Compound & Space group & Theory & Reflectivity (450 nm) [%] & Reflectivity (550 nm) [%] & Reflectivity (633 nm) [%] & Reflectivity (650 nm) [%] \\
\hline
Y$_2$NiAu$_3$Ga$_4$ & P-4m2, #115 & r2SCAN meta-GGA & 48 & 53 & 57 & 58 \\
SrMg$_{22}$Zn$_6$ & Fm-3m, #225 & r2SCAN meta-GGA & 81 & 81 & 80 & 80 \\
CaNi$_2$Sn & P6$_3$/mmc, #194 & r2SCAN meta-GGA & 43 & 45 & 46 & 48 \\
Ba$_2$IrPtZn$_6$ & Fm-3m, #225 & r2SCAN meta-GGA & 43 & 36 & 33 & 32 \\
Sr$_2$Ag$_3$Au$_2$ & C2/m, #12 & r2SCAN meta-GGA & 56 & 64 & 66 & 66 \\
CaInSe2 & P4/mmm & r²SCAN+rVV10 & 35 & 22 & 12 & 11 \\
BaPdSb & I4$_1$md, #109 & r²SCAN+rVV10 & 27 & 41 & 44 & 43 \\
PdTeS & P3m1 & r²SCAN+rVV10 & 71 & 73 & 73 & 72 \\
LaPdGe$_3$ & P2/m, #10 & r2SCAN meta-GGA & 50 & 52 & 51 & 51 \\
Sc$_4$Zn & I4/mmm, #139 & r2SCAN meta-GGA & 45 & 46 & 47 & 47 \\
Hf$_2$CuGe & P2$_1$/m, #11 & r2SCAN meta-GGA & 35 & 45 & 46 & 47 \\
CrMnFeGa & I-4m2, #119 & r2SCAN meta-GGA & 47 & 59 & 60 & 60 \\
La$_3$Cu$_4$Ga$_2$ & C2/m, #12 & r2SCAN meta-GGA & 50 & 59 & 63 & 63 \\
PtSnSi & R-3m, #166 & r2SCAN meta-GGA & 56 & 64 & 72 & 73 \\
YPt$_2$In$_7$ & I4/mmm, #139 & r2SCAN meta-GGA & 57 & 63 & 61 & 61 \\
Ba$_2$AgZn$_2$ & Amm2, #38 & r2SCAN meta-GGA & 62 & 60 & 57 & 57 \\
BaAuZn$_2$Sn & I4mm, #107 & r2SCAN meta-GGA & 54 & 59 & 56 & 56 \\
Sc$_2$MgC & P6$_3$/mmc, #194 & r2SCAN meta-GGA & 40 & 44 & 48 & 49 \\
RuRh$_4$Pt$_5$ & P4/mmm, #123 & r2SCAN meta-GGA & 75 & 77 & 79 & 80 \\
Ta2MoIr & Fm-3m & r2SCAN meta-GGA & 60 & 62 & 56 & 56 \\
Zr$_3$Ir$_2$CuAl$_3$ & P-62m, #189 & r2SCAN meta-GGA & 54 & 56 & 56 & 57 \\
Ca$_2$Zn$_{15}$Al$_2$ & R-3m, #166 & r2SCAN meta-GGA & 74 & 72 & 68 & 67 \\
HfNb$_2$Pd$_9$ & I4/mmm, #139 & r2SCAN meta-GGA & 59 & 54 & 54 & 53 \\
Ni$_6$GaAl & P4/mmm, #123 & r2SCAN meta-GGA & 61 & 67 & 68 & 69 \\
Ba$_2$PtIn & Amm2, #38 & r2SCAN meta-GGA & 39 & 47 & 47 & 45 \\
Ce$_6$Mg$_{23}$Ge & Fm-3m, #225 & r2SCAN meta-GGA & 63 & 59 & 61 & 61 \\
BaPd$_8$As$_4$ & I4/m, #87 & r2SCAN meta-GGA & 40 & 54 & 59 & 60 \\
Ta$_2$NbZn & P4/mmm, #123 & r2SCAN meta-GGA & 52 & 58 & 60 & 60 \\
Ti$_3$Ta$_3$N & Fd-3m, #227 & r2SCAN meta-GGA & 57 & 59 & 58 & 57 \\
Ca6Ag16N & Im-3m & r2SCAN meta-GGA & 62 & 72 & 76 & 76 \\
Sc$_2$InAl & Pmmm, #47 & r2SCAN meta-GGA & 48 & 48 & 50 & 50 \\
TbPuPBr$_2$ & P3m1, #156 & r²SCAN+rVV10 & 22 & 17 & 16 & 18 \\